Zr2CN (#166), spin-orbit: if heavy / DFT-r2SCAN / 300 K resistivity of 8-nm-wide square nanowires from r2SCAN, corrected for spin-orbit interaction where applicable: 26.9 micro-ohm cm
Zr4C3 (C2/m), spin-orbit: if heavy / DFT-r2SCAN / 300 K resistivity of 8-nm-wide square nanowires from r2SCAN, corrected for spin-orbit interaction where applicable: 28.0 micro-ohm cm
NbN (P-62m), spin-orbit: if heavy / DFT-r2SCAN / 300 K resistivity of 8-nm-wide square nanowires from r2SCAN, corrected for spin-orbit interaction where applicable: 33.6 micro-ohm cm
Sc2AlN (#194), spin-orbit: if heavy / DFT-r2SCAN / 300 K resistivity of 8-nm-wide square nanowires from r2SCAN, corrected for spin-orbit interaction where applicable: 35.7 micro-ohm cm
Ti2GaB2 (#187), spin-orbit: if heavy / DFT-r2SCAN / 300 K resistivity of 8-nm-wide square nanowires from r2SCAN, corrected for spin-orbit interaction where applicable: 25.2 micro-ohm cm
Rh3Zn2Al (#65), spin-orbit: if heavy / DFT-r2SCAN / 300 K resistivity of 8-nm-wide square nanowires from r2SCAN, corrected for spin-orbit interaction where applicable: 14.3 micro-ohm cm
CaCu2Si (#194), spin-orbit: if heavy / DFT-r2SCAN / 300 K resistivity of 8-nm-wide square nanowires from r2SCAN, corrected for spin-orbit interaction where applicable: 18.0 micro-ohm cm
AlB2-type vanadium diboride (#191), spin-orbit: if heavy / DFT-r2SCAN / 300 K resistivity of 8-nm-wide square nanowires from r2SCAN, corrected for spin-orbit interaction where applicable: 13.8 micro-ohm cm
Ni2Cu8Al (#139), spin-orbit: if heavy / DFT-r2SCAN / 300 K resistivity of 8-nm-wide square nanowires from r2SCAN, corrected for spin-orbit interaction where applicable: 12.0 micro-ohm cm
ZrGeAs (#129), spin-orbit: if heavy / DFT-r2SCAN / 300 K resistivity of 8-nm-wide square nanowires from r2SCAN, corrected for spin-orbit interaction where applicable: 31.8 micro-ohm cm
Sc4N3 (#12), spin-orbit: if heavy / DFT-r2SCAN / 300 K resistivity of 8-nm-wide square nanowires from r2SCAN, corrected for spin-orbit interaction where applicable: 29.2 micro-ohm cm
Zr6BeB11 (P-62m), spin-orbit: if heavy / DFT-r2SCAN / 300 K resistivity of 8-nm-wide square nanowires from r2SCAN, corrected for spin-orbit interaction where applicable: 29.2 micro-ohm cm
YZrB4 (P6/mmm), spin-orbit: if heavy / DFT-r2SCAN / 300 K resistivity of 8-nm-wide square nanowires from r2SCAN, corrected for spin-orbit interaction where applicable: 20.9 micro-ohm cm
copper germanide (#194), spin-orbit: if heavy / DFT-r2SCAN / 300 K resistivity of 8-nm-wide square nanowires from r2SCAN, corrected for spin-orbit interaction where applicable: 15.9 micro-ohm cm
CaYSe2 (#123) / DFT-r2SCAN / 300 K resistivity of 8-nm-wide square nanowires from r2SCAN, corrected for spin-orbit interaction where applicable: 37.3 micro-ohm cm / Drude momentum relaxation time of electrons at 300 K in r2SCAN, with any spin-orbit coupling correction included: 9.0 fs / phonon contribution to the resistivity at 77 K from Ziman's formula with the r2SCAN functional and any spin-orbit coupling (SOC) correction: 4.63 micro-ohm cm / ħω_p (r2SCAN, incl. any SOC correction): 4.66 eV / relative increase in electron-phonon resistivity with temperature at 300 K in r²SCAN (spin-orbit correction included, if any): 0.351 % per K / resistivity anisotropy ρ_max/ρ_min (r2SCAN, with any spin-orbit correction): 1.37
rock-salt titanium nitride (#225) / DFT-r2SCAN / 300 K resistivity of 8-nm-wide square nanowires from r2SCAN, corrected for spin-orbit interaction where applicable: 21.1 micro-ohm cm / Drude momentum relaxation time of electrons at 300 K in r2SCAN, with any spin-orbit coupling correction included: 4.8 fs / phonon contribution to the resistivity at 77 K from Ziman's formula with the r2SCAN functional and any spin-orbit coupling (SOC) correction: 1.19 micro-ohm cm / ħω_p (r2SCAN, incl. any SOC correction): 7.86 eV / temperature coefficient of resistivity (TCR) due to electron-phonon scattering at 300 K: 0.435 % per K / resistivity anisotropy ρ_max/ρ_min (r2SCAN, with any spin-orbit correction): 1.00
Sc2TiB4N (R3m) / DFT-r2SCAN / 300 K resistivity of 8-nm-wide square nanowires from r2SCAN, corrected for spin-orbit interaction where applicable: 31.0 micro-ohm cm / Drude momentum relaxation time of electrons at 300 K in r2SCAN, with any spin-orbit coupling correction included: 23.7 fs / phonon contribution to the resistivity at 77 K from Ziman's formula with the r2SCAN functional and any spin-orbit coupling (SOC) correction: 0.39 micro-ohm cm / ħω_p (r2SCAN, incl. any SOC correction): 3.69 eV / temperature coefficient of resistivity (TCR) due to electron-phonon scattering at 300 K: 0.545 % per K / resistivity anisotropy ρ_max/ρ_min (r2SCAN, with any spin-orbit correction): 1.48
BaLa2Si2S2 (#166), spin-orbit: if heavy / DFT-r2SCAN / 300 K resistivity of 8-nm-wide square nanowires from r2SCAN, corrected for spin-orbit interaction where applicable: 40.6 micro-ohm cm
Nb2AlC MAX phase / DFT-r2SCAN / 300 K resistivity of 8-nm-wide square nanowires from r2SCAN, corrected for spin-orbit interaction where applicable: 20.6 micro-ohm cm / Drude momentum relaxation time of electrons at 300 K in r2SCAN, with any spin-orbit coupling correction included: 13.3 fs / phonon contribution to the resistivity at 77 K from Ziman's formula with the r2SCAN functional and any spin-orbit coupling (SOC) correction: 1.57 micro-ohm cm / ħω_p (r2SCAN, incl. any SOC correction): 4.76 eV / relative increase in electron-phonon resistivity with temperature at 300 K in r²SCAN (spin-orbit correction included, if any): 0.425 % per K / electrical resistivity anisotropy ratio (max/min): 5.05
TiMo2C3 (#194), spin-orbit: if heavy / DFT-r2SCAN / 300 K resistivity of 8-nm-wide square nanowires from r2SCAN, corrected for spin-orbit interaction where applicable: 48.5 micro-ohm cm
Co3Cu2Al9 (#194), spin-orbit: if heavy / DFT-r2SCAN / 300 K resistivity of 8-nm-wide square nanowires from r2SCAN, corrected for spin-orbit interaction where applicable: 51.3 micro-ohm cm
C16 copper dialuminide, spin-orbit: if heavy / DFT-r2SCAN / 300 K resistivity of 8-nm-wide square nanowires from r2SCAN, corrected for spin-orbit interaction where applicable: 13.6 micro-ohm cm
NiZnAl4 (#123), spin-orbit: if heavy / DFT-r2SCAN / 300 K resistivity of 8-nm-wide square nanowires from r2SCAN, corrected for spin-orbit interaction where applicable: 17.4 micro-ohm cm
Ti2Ge2N5 (#164), spin-orbit: if heavy / DFT-r2SCAN / 300 K resistivity of 8-nm-wide square nanowires from r2SCAN, corrected for spin-orbit interaction where applicable: 84.9 micro-ohm cm